Compound & Space group & Method & Remark & Net magnetic moment [μB/atom] & experimental value \\
\hline
AlSO₅H & C2/c, no. 15 & DFT (r2SCAN) & - & 0.00 & - \\
MgRbP & P4/nmm, no. 129 & hybrid DFT (HSE06) & - & 0.00 & - \\
ordered In₀.₂₅Ga₀.₇₅Te & P6₃mc, no. 186 & r2SCAN+rVV10 & - & 0.00 & - \\
Pd₄EuPr & F4̄3m, no. 216 & DFT (r2SCAN) & 4f moments left out & 1.19 & - \\
Fe₅Yb₃O₁₂ & Ia3̄d, no. 230 & DFT (r2SCAN) & - & 0.10 & saturation moment per atom 0.00345 μB (garnet, 0 K) \\
ZnNdAsO & P4/nmm, no. 129 & DFT (r2SCAN) & 4f moments left out & 0.00 & - \\
BeMgGe₂As₄ & I4̄, no. 82 & DFT (r2SCAN) & - & 0.00 & - \\
Ni₂ZrCaAs₂ & P6₃/mmc, no. 194 & DFT (r2SCAN) & - & 0.00 & - \\
BaCa7Ta12O38 & R3 & DFT (r2SCAN) & - & 0.00 & - \\
TaLiO₂ & P6₃/mmc, no. 194 & r2SCAN+rVV10 & - & 0.00 & - \\
Pd₄CaP₃ & Pnma, no. 62 & DFT (r2SCAN) & - & 0.00 & - \\
FeB-type TiB & - & r2SCAN+rVV10 & - & 0.00 & - \\
AlTi₄C₂ & Cmcm, no. 63 & DFT (r2SCAN) & - & 0.00 & - \\
hexagonal BaAl2O4 & P63 & DFT (r2SCAN) & - & 0.00 & - \\
Ag4In4WO4(SeO4)7 & Cm & DFT (r2SCAN) & - & 0.00 & - \\
TaTe4 & P4/mcc & r2SCAN+rVV10 & - & 0.00 & - \\